compound  space group  case  method  remark  result
α-Al2O3  R-3c  interstitial W, net spin 0 μB at charge 0 and 1 μB at charge -1  r2SCAN  one charge is never the lowest (negative U)  total mass-weighted distortion ΔQ (0/-1) 7.64 amu^½ Å; peak atomic displacement for the 0/-1 charge-state pair 1.27 Å
beta-Si3N4  -  aluminum-on-silicon substitution paired with antisite silicon on the nitrogen sublattice, on the N site with 3 Si neighbours at a mean 1.73 Å, net spin 1 μB at charge +1 and 0 μB at charge 0  DD-r2SCAN  one charge is never the lowest (negative U); the pair isn't bound at some charges  total mass-weighted distortion ΔQ (+1/0) 1.85 amu^½ Å; peak atomic displacement for the +1/0 charge-state pair 0.27 Å
V_N near the SiO2/Al0.25Ga0.75N interface on the polar faces of Al0.25Ga0.75N  -  5.8 Å into the Al0.25Ga0.75N from interface 2, the N face, (000-1), of Al0.25Ga0.75N against SiO2, at a site bonded to 2 Al + 2 Ga  HSE06  one site in one model; includes a wider rearrangement of the stack; not converged with the cell's size; an unsure charge correction; this method missed its lab check; includes rebonding  mass-weighted distortion ΔQ (+3/+1) 7.5 amu^½ Å
3C-SiC  -  aluminum-on-silicon substitution, net spin 1 μB at charge 0 and 0 μB at charge -1  DD-r2SCAN  -  total mass-weighted distortion ΔQ (0/-1) 0.66 amu^½ Å; peak atomic displacement for the 0/-1 charge-state pair 0.06 Å
wurtzite GaN  -  cadmium-on-gallium substitution paired with the gallium vacancy, net spin 0 μB at charge 0 and 1 μB at charge -1, in a metastable form at charge -1  DD-r2SCAN  the same atoms are lower as another defect  total mass-weighted distortion ΔQ (0/-1) 2.94 amu^½ Å; peak atomic displacement for the 0/-1 charge-state pair 0.20 Å
monoclinic HfO2  P21/c  vacancy of O next to interstitial H, on the O site with 4 Hf neighbours at a mean 2.20 Å, net spin 1 μB at charge 0 and 0 μB at charge -1, in a metastable form at charge 0  DD-r2SCAN  one charge is never the lowest (negative U)  total mass-weighted distortion ΔQ (0/-1) 4.30 amu^½ Å; peak atomic displacement for the 0/-1 charge-state pair 1.54 Å
zinc-blende GaAs  F-43m  Te on As's site next to a vacancy of Ga, net spin 1 μB at charge -1 and 0 μB at charge -2  r2SCAN  depends on the cell's size  total mass-weighted distortion ΔQ (-1/-2) 1.96 amu^½ Å; peak atomic displacement for the -1/-2 charge-state pair 0.09 Å
wurtzite ZnO  P63mc  Se on O's site, net spin 1 μB at charge +1 and 0 μB at charge 0  DD-r2SCAN  -  total mass-weighted distortion ΔQ (+1/0) 2.39 amu^½ Å; peak atomic displacement for the +1/0 charge-state pair 0.19 Å
β-Ga2O3  -  sulfur-on-oxygen substitution paired with hydrogen in an interstitial position, on the O site with 3 Ga neighbours at a mean 1.91 Å, net spin 1 μB at charge +2 and 0 μB at charge +1  HISS  one charge is never the lowest (negative U); the pair isn't bound at some charges  total mass-weighted distortion ΔQ (+2/+1) 2.99 amu^½ Å; peak atomic displacement for the +2/+1 charge-state pair 0.24 Å